According to DFT-HSE06, MnPt$_{2}$ in Immm (remark: not the ground state) has a density of states within about 0.2 eV of the Fermi energy of 0.480 states/eV per atom, an electron spin polarization in an energy window around E$_{F}$ of -10.25 % and a largest atomic spin magnetic moment of 4.380 μB.